First-principles data

| Formula | Space group | Theory | Result |
|---|---|---|---|
| BaSr4Co2N4 | #130 | r²SCAN | mean Bader basin volume (Ba) 31.6 Å³; mean Bader basin volume (Sr) 20.4 Å³; mean Bader basin volume (Co) 23.4 Å³; mean Bader basin volume (N) 20.0 Å³ |
| Sc5In2Si | #140 | r²SCAN | mean Bader basin volume (Sc) 13.8 Å³; mean Bader basin volume (In) 38.6 Å³; mean Bader basin volume (Si) 27.8 Å³ |
| La4RuIr | #15 | r²SCAN | mean Bader basin volume (La) 29.9 Å³; mean Bader basin volume (Ru) 33.2 Å³; mean Bader basin volume (Ir) 35.0 Å³ |
| BaRhBiAs | #129 | r2SCAN+rVV10 | mean Bader basin volume (Ba) 28.0 Å³; mean Bader basin volume (Rh) 19.3 Å³; mean Bader basin volume (Bi) 37.5 Å³; mean Bader basin volume (As) 24.9 Å³ |
| NiRuPt14 | Amm2 | r²SCAN | mean Bader basin volume (Ni) 10.1 Å³; mean Bader basin volume (Ru) 13.4 Å³; mean Bader basin volume (Pt) 15.5 Å³ |
| RbK3Cu2As2 | #6 | r2SCAN+rVV10 | mean Bader basin volume (Rb) 28.2 Å³; mean Bader basin volume (K) 22.7 Å³; mean Bader basin volume (Cu) 24.1 Å³; mean Bader basin volume (As) 39.3 Å³ |
| AgSbS2 | Fdd2 | r²SCAN | mean Bader basin volume (Ag) 19.8 Å³; mean Bader basin volume (Sb) 21.0 Å³; mean Bader basin volume (S) 23.9 Å³ |
| Pd2AgAu | #139 | r²SCAN | mean Bader basin volume (Pd) 15.7 Å³; mean Bader basin volume (Ag) 14.9 Å³; mean Bader basin volume (Au) 17.9 Å³ |
| Sr2LaPtO6 | P21/c | r²SCAN | mean Bader basin volume (Sr) 17.0 Å³; mean Bader basin volume (La) 17.8 Å³; mean Bader basin volume (Pt) 11.8 Å³; mean Bader basin volume (O) 14.1 Å³ |
| LaEuBr4 | C2/c | r2SCAN+rVV10 | mean Bader basin volume (La) 22.8 Å³; mean Bader basin volume (Eu) 21.0 Å³; mean Bader basin volume (Br) 35.2 Å³ |
| CsAtF | I4/mmm | r2SCAN+rVV10 | mean Bader basin volume (Cs) 36.2 Å³; mean Bader basin volume (At) 48.4 Å³; mean Bader basin volume (F) 17.2 Å³ |
| SiP2O7 | #176 | r²SCAN | mean Bader basin volume (Si) 2.4 Å³; mean Bader basin volume (P) 2.7 Å³; mean Bader basin volume (O) 14.5 Å³ |
| Sr2PdAg2 | #12 | r²SCAN | mean Bader basin volume (Sr) 21.2 Å³; mean Bader basin volume (Pd) 28.7 Å³; mean Bader basin volume (Ag) 31.8 Å³ |
| CaCrSi4O10 | #130 | r2SCAN+U | mean Bader basin volume (Ca) 12.1 Å³; mean Bader basin volume (Cr) 15.2 Å³; mean Bader basin volume (Si) 2.7 Å³; mean Bader basin volume (O) 16.8 Å³ |
| C10H4F2I2N2 | #15 | r2SCAN+rVV10 | mean Bader basin volume (C) 9.8 Å³; mean Bader basin volume (H) 7.0 Å³; mean Bader basin volume (N) 15.8 Å³; mean Bader basin volume (I) 45.0 Å³; mean Bader basin volume (F) 15.0 Å³ |
| Y5ScAl4 | P4/mmm | r²SCAN | mean Bader basin volume (Y) 19.3 Å³; mean Bader basin volume (Sc) 26.8 Å³; mean Bader basin volume (Al) 30.2 Å³ |